Calculated properties

dissociation of adsorbed Al(C$_{2}$H$_{5}$)$_{3}$F into Al(C$_{2}$H$_{5}$)$_{3}$* and F* on Al-terminated Al$_{3}$Ta(110) by rev-vdW-DF2 (remark: this method missed its lab check; only an estimate, as no saddle converged) -> forward activation barrier from the adsorbed reactant 0.90 eV
SiHN(C(CH$_{3}$)(NCH$_{3}$))(CH$_{3}$)* → Me-amd* + SiH* on the Ir(111) surface, Me-amd: N,N'-dimethylacetamidinate by RPBE//rev-vdW-DF2 -> forward activation barrier from the adsorbed reactant 0.21 eV